[RPBE//rev-vdW-DF2] decomposition of surface-bound HCO to surface-bound CO and hydrogen adatom on Ru(10-15) (remark: not checked against measurements): reaction energy with each species adsorbed separately = -0.75 eV
[CCSD(T)//ωB97X-D3(BJ)] gas-phase dissociation GeH2(vinyl) → GeH2 + C2H3 (remark: not checked against measurements): D_0 = 2.56 eV
[ωB97M-V/SMD//B3LYP-D4] aqueous cleavage of the Si-O bond of Si(CH=CH2)(OH)2-OSiH3 (a cluster model of a low-k film or a silane's monolayer) by OH⁻, 3 additional explicit H₂O, etchant at 1 mol L⁻¹, associative reaction path (remark: this method missed its lab check): gas-phase electronic contribution to ΔG‡ at 25 °C = 44.5 kJ/mol, contribution of implicit solvation to the free energy of activation at 25 °C = 7.3 kJ/mol, ZPE contribution to ΔG‡ at 25 °C = -1.6 kJ/mol, thermal enthalpy correction to ΔG‡ (excluding ZPE) at 25 °C = -2.4 kJ/mol, entropic contribution (−TΔS‡) to the Gibbs free energy of activation at 25 °C = 6.3 kJ/mol
[PBE0-D3(BJ)//ωB97M-V] gas-phase reaction SnH2 → Sn + H2 (remark: not checked against measurements; the products need a change of spin): HTS − H_reactants at 298 K, single step = 120.4 kJ/mol
[r²SCAN+rVV10] bare RuAl(110), C atom (in C4H9S; bonded to 2 H and 2 C; one of 2 alike) of reacted BuSH (split into C4H9S (on Ru) and H (on Ru)), coverage 1.00 per nm² (remark: other products may be lower): length of the shortest carbon–hydrogen bond = 1.09 Å, largest bond length d(C–H) = 1.10 Å, shortest C–C bond length = 1.52 Å, largest bond length d(C–C) = 1.53 Å, z coordinate relative to the highest non-hydrogen atom of the slab without adsorbate = 3.4 Å
[HSE06-D3(BJ)//r²SCAN+rVV10 with a CCSD(T) cluster correction] Si(111) with a monolayer of H (one on each outermost Si atom), etch step (*Si)3SiH + F(g) → (*Si)3Si• + HF(g) (F• taking H), simulation box with 1.15 nm² in-plane area (remark: this method missed its lab check on barriers; a lower path may exist; no saddle was found; semilocal DFT tends to lower or remove radicals' barriers): overall activation energy (maximum energy rise from any state to any later state, desorption included) = 0.10 eV
[HISS] α-quartz SiO2 in P3221, Sn on Si's site next to a vacancy of O, net spin 1 μB at charge +1 and 0 μB at charge 0 (remark: one charge is never the lowest (negative U); one vibration describes it poorly; other motions may carry the capture; such barriers missed their lab check, and real ones can be far lower): Marcus-theory energy barrier to electron capture, initial charge +1 = 1.64 eV
[LAK on r²SCAN geometries] amorphous Ga2O3, O atom (bonded to 3 Ga; 1.74 Å from the defect) at an O vacancy holding two H (charge +2; as one H on metal and a hydroxyl; the missing O was bonded to 3 Ga; nearest metals Ga at 1.8 Å, Ga at 1.9 Å, Ga at 2.4 Å, Ga at 3.1 Å and Ga at 3.5 Å) (remark: such values missed their lab check; a learned potential made the glass): ¹⁷O C_Q = 5.12 MHz